{"formula": "glassy InGaZnO₄", "case": "14 O atoms (those within 4 Å of the defect) at an O vacancy holding one H (charge +1; as H on metal; the missing O was bonded to 1 In and 2 Ga; nearest metals Ga at 1.9 Å, Ga at 2.1 Å, In at 2.3 Å, Zn at 2.8 Å and Zn at 3.1 Å)", "xc": "r2SCAN", "remark": "not checked against measurements; a learned potential made the glass; includes a lasting rearrangement of the glass; without the cell's charged background, about 0.2 eV higher per unit of positive charge", "average initial-state O 1s core-level binding energy shift relative to the same atoms in the defect-free structure [eV]": 0.06}
{"formula": "a-In–Ga–Zn–O with cation ratio In:Ga:Zn = 1:1:2", "case": "22 non-hydroxyl O atoms (those within 4 Å of the defect) at an O vacancy holding two H (charge +2; as one H on metal and a hydroxyl; the missing O was bonded to 1 In and 3 Zn; nearest metals Zn at 2.0 Å, Zn at 2.0 Å, In at 2.1 Å, Zn at 2.4 Å and Zn at 3.6 Å)", "xc": "r2SCAN", "remark": "not checked against measurements; a learned potential made the glass; without the cell's charged background, about 0.2 eV higher per unit of positive charge", "average initial-state O 1s core-level binding energy shift relative to the same atoms in the defect-free structure [eV]": 0.22}
{"formula": "glassy Ga₂O₃", "case": "13 O atoms (those within 4 Å of the defect) at interstitial H (charge -1; as H on metal; nearest metals Ga at 1.6 Å, Ga at 2.8 Å, Ga at 2.9 Å, Ga at 3.0 Å and Ga at 3.2 Å)", "xc": "r2SCAN", "remark": "not checked against measurements; a learned potential made the glass; usually not the lowest form at this charge; without the cell's charged background, about 0.2 eV higher per unit of positive charge", "average initial-state O 1s core-level binding energy shift relative to the same atoms in the defect-free structure [eV]": -0.20}
{"formula": "a-In–Ga–Zn–O with cation ratio In:Ga:Zn = 1:1:4", "case": "13 O atoms (those within 4 Å of the defect) at an O vacancy holding one H (charge -1; as H on metal; the missing O was bonded to 4 Zn; nearest metals Zn at 1.9 Å, Zn at 2.1 Å, Zn at 2.1 Å, Zn at 2.8 Å and Zn at 3.0 Å)", "xc": "r2SCAN", "remark": "not checked against measurements; a learned potential made the glass; it may ionize in a larger cell; metals trap two of the electrons, and in HSE06 such forms are almost never as stable as charge +1; without the cell's charged background, about 0.2 eV higher per unit of positive charge", "average initial-state O 1s core-level binding energy shift relative to the same atoms in the defect-free structure [eV]": -0.08}
{"formula": "Al₂O₃/SiO₂ gate stack on Si(001)", "case": "model's 7 O atoms bonded to one Al and one Si in the amorphous SiO2 on the channel's lower face in a stack", "xc": "PBEsol on HSE06 geometries", "remark": "atoms' shifts narrowly missed their lab check; one small model of the interface; includes this model's interface dipole", "mean ΔEB(O 1s) (initial state, relative to mean EB inside amorphous SiO₂ on the channel top surface) [eV]": -1.01, "minimum initial-state ΔBE(O 1s) vs. the interior average of the amorphous SiO₂ on top of the channel [eV]": -1.35, "initial-state shift of the oxygen 1s binding energy (highest value, relative to the mean inside the amorphous SiO₂ on the channel's upper face) [eV]": -0.54}
{"formula": "a-In–Ga–Zn–O with cation ratio In:Ga:Zn = 5:1:3", "case": "12 non-hydroxyl O atoms (those within 4 Å of the defect) at interstitial H (charge +1; as a hydroxyl; nearest metals In at 2.6 Å, Zn at 2.6 Å, In at 2.6 Å, In at 2.6 Å and In at 2.7 Å)", "xc": "r2SCAN", "remark": "not checked against measurements; a learned potential made the glass; without the cell's charged background, about 0.2 eV higher per unit of positive charge", "average initial-state O 1s core-level binding energy shift relative to the same atoms in the defect-free structure [eV]": 0.12}
{"formula": "amorphous In-Zn mixed oxide with a molar In-to-Zn ratio of 1:3", "case": "10 O atoms (those within 4 Å of the defect) at an O vacancy (charge +2; the missing O was bonded to 4 Zn; nearest metals Zn at 2.4 Å, Zn at 2.5 Å, Zn at 2.5 Å, Zn at 2.6 Å and Zn at 2.8 Å)", "xc": "r2SCAN", "remark": "not checked against measurements; a learned potential made the glass; without the cell's charged background, about 0.2 eV higher per unit of positive charge", "average initial-state O 1s core-level binding energy shift relative to the same atoms in the defect-free structure [eV]": 0.32}
{"formula": "amorphous In-Ga-Zn oxide (In:Ga:Zn = 2:1:1)", "case": "11 O atoms (those within 4 Å of the defect) at interstitial H (charge -1; as H on metal; nearest metals Ga at 1.8 Å, In at 2.1 Å, Zn at 2.6 Å, Zn at 2.7 Å and In at 3.0 Å)", "xc": "r2SCAN", "remark": "not checked against measurements; a learned potential made the glass; usually not the lowest form at this charge; without the cell's charged background, about 0.2 eV higher per unit of positive charge", "average initial-state O 1s core-level binding energy shift relative to the same atoms in the defect-free structure [eV]": -0.12}
{"formula": "amorphous In-Zn oxide (In:Zn = 1:1)", "case": "13 O atoms (those within 4 Å of the defect) at an O vacancy holding one H (charge +1; as H on metal; the missing O was bonded to 4 In; nearest metals In at 2.1 Å, In at 2.2 Å, In at 2.8 Å, Zn at 3.2 Å and In at 3.2 Å)", "xc": "r2SCAN", "remark": "not checked against measurements; a learned potential made the glass; includes a lasting rearrangement of the glass; without the cell's charged background, about 0.2 eV higher per unit of positive charge", "average initial-state O 1s core-level binding energy shift relative to the same atoms in the defect-free structure [eV]": -0.03}
{"formula": "ZrO₂/SiO₂ gate stack on Si(001)", "case": "model's 2 O atoms bonded to three Zr and one Si in the amorphous ZrO2 in a stack", "xc": "PBEsol on HSE06 geometries", "remark": "atoms' shifts narrowly missed their lab check; one small model of the interface; includes this model's interface dipole", "mean ΔEB(O 1s) (initial state, relative to mean EB inside amorphous SiO₂ on the channel top surface) [eV]": 0.49, "minimum initial-state ΔBE(O 1s) vs. the interior average of the amorphous SiO₂ on top of the channel [eV]": 0.48, "initial-state shift of the oxygen 1s binding energy (highest value, relative to the mean inside the amorphous SiO₂ on the channel's upper face) [eV]": 0.50}
{"formula": "a-In–Ga–Zn–O with cation ratio In:Ga:Zn = 1:3:2", "case": "11 O atoms (those within 4 Å of the defect) at an O vacancy (charge 0; the missing O was bonded to 1 In, 1 Ga and 2 Zn; nearest metals Ga at 1.5 Å, Zn at 1.5 Å, Zn at 2.3 Å, In at 2.7 Å and Ga at 3.4 Å)", "xc": "r2SCAN", "remark": "not checked against measurements; a learned potential made the glass", "average initial-state O 1s core-level binding energy shift relative to the same atoms in the defect-free structure [eV]": 0.02}
{"formula": "a-In–Ga–Zn–O with cation ratio In:Ga:Zn = 10:1:1", "case": "12 non-hydroxyl O atoms (those within 4 Å of the defect) at interstitial H (charge +1; as a hydroxyl; nearest metals In at 2.6 Å, In at 2.6 Å, In at 3.0 Å, In at 3.1 Å and In at 3.2 Å)", "xc": "r2SCAN", "remark": "not checked against measurements; a learned potential made the glass; includes a lasting rearrangement of the glass; without the cell's charged background, about 0.2 eV higher per unit of positive charge", "average initial-state O 1s core-level binding energy shift relative to the same atoms in the defect-free structure [eV]": 0.05}
{"formula": "a-In–Ga–Zn–O with cation ratio In:Ga:Zn = 2:1:2", "case": "13 O atoms (those within 4 Å of the defect) at an O vacancy holding one H (charge +1; as H on metal; the missing O was bonded to 2 In and 2 Zn; nearest metals In at 2.1 Å, In at 2.3 Å, Zn at 2.5 Å, Zn at 3.1 Å and In at 3.7 Å)", "xc": "r2SCAN", "remark": "not checked against measurements; a learned potential made the glass; without the cell's charged background, about 0.2 eV higher per unit of positive charge", "average initial-state O 1s core-level binding energy shift relative to the same atoms in the defect-free structure [eV]": 0.01}
{"formula": "a-In–Ga–Zn–O with cation ratio In:Ga:Zn = 1:4:1", "case": "13 non-hydroxyl O atoms (those within 4 Å of the defect) at interstitial H (charge -1; as a hydroxyl; nearest metals Ga at 2.4 Å, Zn at 2.6 Å, In at 2.8 Å, In at 2.9 Å and Ga at 3.2 Å)", "xc": "r2SCAN", "remark": "not checked against measurements; a learned potential made the glass; metals trap two of the electrons, and in HSE06 such forms are almost never as stable as charge +1; without the cell's charged background, about 0.2 eV higher per unit of positive charge", "average initial-state O 1s core-level binding energy shift relative to the same atoms in the defect-free structure [eV]": -0.13}
{"formula": "amorphous In-Ga-Zn oxide (In:Ga:Zn = 5:1:6)", "case": "10 O atoms (those within 4 Å of the defect) at an O vacancy holding one H (charge +1; as H on metal; the missing O was bonded to 1 In, 1 Ga and 1 Zn; nearest metals Ga at 1.8 Å, Zn at 2.0 Å, In at 2.5 Å, Zn at 3.3 Å and In at 3.8 Å)", "xc": "r2SCAN", "remark": "not checked against measurements; a learned potential made the glass; without the cell's charged background, about 0.2 eV higher per unit of positive charge", "average initial-state O 1s core-level binding energy shift relative to the same atoms in the defect-free structure [eV]": 0.00}
{"formula": "amorphous HfO₂ with an amorphous La₂O₃ overlayer", "case": "model's 28 O atoms bonded to four La in the amorphous La2O3 in a stack", "xc": "PBEsol on HSE06 geometries", "remark": "atoms' shifts narrowly missed their lab check; one small model of the interface", "average initial-state binding-energy shift ΔEB of the O 1s level from its mean in the interior of the amorphous La₂O₃ [eV]": 0.05, "minimum initial-state ΔBE(O 1s) vs. mean line in the a-La₂O₃ interior [eV]": -0.14, "highest initial-state O 1s binding energy shift with respect to the average inside the a-La₂O₃ [eV]": 0.33}
{"formula": "a-In–Ga–Zn–O with cation ratio In:Ga:Zn = 1:2:1", "case": "99 O atoms, sample 3, generated by quenching, no defect introduced", "xc": "r2SCAN", "remark": "not checked against measurements; a learned potential made the glass", "mean O 1s core-level binding-energy shift in the initial-state approximation for the 3 sites coordinated by 2 In and 2 Zn, referenced to the mean of all O sites [eV]": -0.01, "mean O 1s core-level binding-energy shift in the initial-state approximation for the 3 sites coordinated by 3 In and 1 Zn, referenced to the mean of all O sites [eV]": 0.05, "mean O 1s core-level binding-energy shift in the initial-state approximation for the 18 sites coordinated by 1 In and 2 Ga, referenced to the mean of all O sites [eV]": -0.05, "average O 1s binding energy of the 7 atoms bound to 1 In, 2 Ga and 1 Zn relative to that of all O atoms (initial-state approximation) [eV]": 0.39, "mean O 1s core-level binding-energy shift in the initial-state approximation for the 3 sites coordinated by 1 In and 3 Ga, referenced to the mean of all O sites [eV]": 0.28, "average O 1s binding energy of the 10 atoms bound to 1 In, 1 Ga and 1 Zn relative to that of all O atoms (initial-state approximation) [eV]": -0.28}
{"formula": "amorphous In-Ga-Zn oxide (In:Ga:Zn = 1:3:6)", "case": "11 O atoms (those within 4 Å of the defect) at interstitial H (charge -1; as H on metal; nearest metals Ga at 1.7 Å, Zn at 1.8 Å, Ga at 2.2 Å, Ga at 2.6 Å and In at 3.5 Å)", "xc": "r2SCAN", "remark": "not checked against measurements; a learned potential made the glass; usually not the lowest form at this charge; without the cell's charged background, about 0.2 eV higher per unit of positive charge", "average initial-state O 1s core-level binding energy shift relative to the same atoms in the defect-free structure [eV]": -0.18}
{"formula": "amorphous Ga-Zn oxide (Ga:Zn = 5:1)", "case": "11 non-hydroxyl O atoms (those within 4 Å of the defect) at interstitial H (charge +1; as a hydroxyl; nearest metals Ga at 2.5 Å, Ga at 2.5 Å, Zn at 2.6 Å, Zn at 2.9 Å and Ga at 3.1 Å)", "xc": "r2SCAN", "remark": "not checked against measurements; a learned potential made the glass; without the cell's charged background, about 0.2 eV higher per unit of positive charge", "average initial-state O 1s core-level binding energy shift relative to the same atoms in the defect-free structure [eV]": 0.22}
{"formula": "amorphous In₃GaZn₂O₈ with an amorphous HfO₂ overlayer", "case": "model's 20 O atoms bonded to four Hf in the amorphous HfO2 in a stack", "xc": "PBEsol on HSE06 geometries", "remark": "atoms' shifts narrowly missed their lab check; one small model of the interface; includes this model's interface dipole", "average initial-state binding-energy shift ΔEB of the O 1s level from its mean in the interior of the amorphous In₃GaZn₂O₈ [eV]": -0.14, "minimum initial-state ΔBE(O 1s) vs. mean line in the a-In₃GaZn₂O₈ interior [eV]": -0.58, "highest initial-state O 1s binding energy shift with respect to the average inside the a-In₃GaZn₂O₈ [eV]": 0.32}
{"formula": "amorphous In-Ga oxide (In:Ga = 1:1)", "case": "11 O atoms (those within 4 Å of the defect) at an O vacancy (charge 0; the missing O was bonded to 1 In and 2 Ga; nearest metals Ga at 1.6 Å, In at 2.2 Å, Ga at 3.1 Å, Ga at 3.7 Å and In at 3.8 Å)", "xc": "r2SCAN", "remark": "not checked against measurements; a learned potential made the glass", "average initial-state O 1s core-level binding energy shift relative to the same atoms in the defect-free structure [eV]": 0.00}
{"formula": "Hf₀.₅Zr₀.₅O₂/SiO₂ gate stack on Si(001)", "case": "model's 3 O atoms bonded to one Hf, one Si and one Zr in the amorphous SiO2 on the channel's upper face in a stack", "xc": "PBEsol on HSE06 geometries", "remark": "atoms' shifts narrowly missed their lab check; one small model of the interface", "mean ΔEB(O 1s) (initial state, relative to mean EB inside amorphous SiO₂ on the channel top surface) [eV]": 0.06, "minimum initial-state ΔBE(O 1s) vs. the interior average of the amorphous SiO₂ on top of the channel [eV]": -0.09, "initial-state shift of the oxygen 1s binding energy (highest value, relative to the mean inside the amorphous SiO₂ on the channel's upper face) [eV]": 0.28}
{"formula": "amorphous In-Ga mixed oxide with a molar In-to-Ga ratio of 3:1", "case": "10 non-hydroxyl O atoms (those within 4 Å of the defect) at interstitial H (charge +1; as a hydroxyl; nearest metals In at 2.6 Å, In at 2.7 Å, In at 2.8 Å, In at 2.9 Å and In at 3.0 Å)", "xc": "r2SCAN", "remark": "not checked against measurements; a learned potential made the glass; includes a lasting rearrangement of the glass; without the cell's charged background, about 0.2 eV higher per unit of positive charge", "average initial-state O 1s core-level binding energy shift relative to the same atoms in the defect-free structure [eV]": 0.08}
{"formula": "glassy In₂O₃", "case": "10 non-hydroxyl O atoms (those within 4 Å of the defect) at interstitial H (charge +1; as a hydroxyl; nearest metals In at 2.5 Å, In at 2.6 Å, In at 2.7 Å, In at 2.8 Å and In at 3.0 Å)", "xc": "r2SCAN", "remark": "not checked against measurements; a learned potential made the glass; without the cell's charged background, about 0.2 eV higher per unit of positive charge", "average initial-state O 1s core-level binding energy shift relative to the same atoms in the defect-free structure [eV]": -0.04}
{"formula": "SiO2 on Si3N4", "case": "model's 75 O atoms bonded to two Si in the amorphous SiO2 in a stack", "xc": "PBEsol on HSE06 geometries", "remark": "atoms' shifts narrowly missed their lab check; one small model of the interface", "average initial-state binding-energy shift ΔEB of the O 1s level from its mean in the interior of the amorphous SiO₂ [eV]": 0.02, "minimum initial-state ΔBE(O 1s) vs. mean line in the a-SiO₂ interior [eV]": -0.39, "highest initial-state O 1s binding energy shift with respect to the average inside the a-SiO₂ [eV]": 0.33}
{"formula": "amorphous Al₂O₃ with an amorphous HfO₂ overlayer", "case": "model's 42 O atoms bonded to three Hf in the amorphous HfO2 in a stack", "xc": "PBEsol on HSE06 geometries", "remark": "atoms' shifts narrowly missed their lab check; one small model of the interface", "average initial-state binding-energy shift ΔEB of the O 1s level from its mean in the interior of the amorphous HfO₂ [eV]": -0.01, "minimum initial-state ΔBE(O 1s) vs. mean line in the a-HfO₂ interior [eV]": -0.41, "highest initial-state O 1s binding energy shift with respect to the average inside the a-HfO₂ [eV]": 0.65}
{"formula": "amorphous Ga-Zn mixed oxide with a molar Ga-to-Zn ratio of 1:5", "case": "11 non-hydroxyl O atoms (those within 4 Å of the defect) at interstitial H (charge +1; as a hydroxyl; nearest metals Ga at 2.3 Å, Zn at 2.6 Å, Ga at 2.7 Å, Zn at 2.9 Å and Zn at 3.1 Å)", "xc": "r2SCAN", "remark": "not checked against measurements; a learned potential made the glass; without the cell's charged background, about 0.2 eV higher per unit of positive charge", "average initial-state O 1s core-level binding energy shift relative to the same atoms in the defect-free structure [eV]": 0.17}
{"formula": "amorphous In-Ga-Zn oxide (In:Ga:Zn = 4:1:1)", "case": "11 O atoms (those within 4 Å of the defect) at interstitial H (charge -1; as H on metal; nearest metals In at 1.9 Å, Zn at 2.0 Å, In at 2.0 Å, Ga at 3.2 Å and In at 3.5 Å)", "xc": "r2SCAN", "remark": "not checked against measurements; a learned potential made the glass; usually not the lowest form at this charge; without the cell's charged background, about 0.2 eV higher per unit of positive charge", "average initial-state O 1s core-level binding energy shift relative to the same atoms in the defect-free structure [eV]": -0.09}
{"formula": "Al₂O₃/GaAs(001) stack (As-terminated substrate)", "case": "model's 4 O atoms bonded to four Al in the amorphous Al2O3 in a stack", "xc": "PBEsol on HSE06 geometries", "remark": "atoms' shifts narrowly missed their lab check; one small model of the interface", "average initial-state binding-energy shift ΔEB of the O 1s level from its mean in the interior of the amorphous Al₂O₃ [eV]": 0.36, "minimum initial-state ΔBE(O 1s) vs. mean line in the a-Al₂O₃ interior [eV]": 0.18, "highest initial-state O 1s binding energy shift with respect to the average inside the a-Al₂O₃ [eV]": 0.55}
{"formula": "a-In–Ga–Zn–O with cation ratio In:Ga:Zn = 3:1:2", "case": "13 non-hydroxyl O atoms (those within 4 Å of the defect) at interstitial H (charge +1; as a hydroxyl; nearest metals Zn at 2.3 Å, Ga at 2.4 Å, Zn at 2.7 Å, In at 2.8 Å and Ga at 2.9 Å)", "xc": "r2SCAN", "remark": "not checked against measurements; a learned potential made the glass; without the cell's charged background, about 0.2 eV higher per unit of positive charge", "average initial-state O 1s core-level binding energy shift relative to the same atoms in the defect-free structure [eV]": 0.13}
{"formula": "amorphous HfO2 on amorphous SiO2", "case": "model's 13 O atoms bonded to one Hf and one Si in the amorphous SiO2 in a stack", "xc": "PBEsol on HSE06 geometries", "remark": "atoms' shifts narrowly missed their lab check; one small model of the interface; includes this model's interface dipole", "average initial-state binding-energy shift ΔEB of the O 1s level from its mean in the interior of the amorphous HfO₂ [eV]": -0.45, "minimum initial-state ΔBE(O 1s) vs. mean line in the a-HfO₂ interior [eV]": -0.72, "highest initial-state O 1s binding energy shift with respect to the average inside the a-HfO₂ [eV]": 0.03}
{"formula": "orthorhombic Hf₀.₅Zr₀.₅O₂ MIM structure (W(001) electrodes, O excess of 6.0 atoms/nm²)", "case": "model's 25 O atoms bonded to two Hf and one Zr in the orthorhombic Hf0.5Zr0.5O2 in a stack", "xc": "PBEsol on r2SCAN geometries", "remark": "atoms' shifts narrowly missed their lab check; one small model of the interface; the stack has a lower, rebuilt form; the shift's zero is unsure by a few tenths of an eV", "mean initial-state O 1s binding-energy shift (relative to the mean line 3 to 5.5 Å from the metal in the orthorhombic Hf0.5Zr0.5O2) [eV]": -0.28, "lowest initial-state O 1s binding-energy shift (relative to the mean line 3 to 5.5 Å from the metal in the orthorhombic Hf0.5Zr0.5O2) [eV]": -0.50, "highest initial-state O 1s binding-energy shift (relative to the mean line 3 to 5.5 Å from the metal in the orthorhombic Hf0.5Zr0.5O2) [eV]": -0.04}